Simulation summary

Calculations on a surface Ta atom (bonded to 10 Ta, and to 3 C and N of the adsorbate; 0.1 Å above the adsorbate-free surface's top heavy atom) beside intact adsorbed pyridine on clean (110) surface of tantalum (θ = 0.81 nm⁻²) with PBEsol ΔSCF on r2SCAN+rVV10 geometries (remark: its lab check passed, but had no case like this) yield a Ta 4f7/2 core-level binding energy relative to EF (calibrated against one experimental peak) of 22.13 eV and a Ta 4f7/2 core-level shift with respect to the substrate line of 0.57 eV.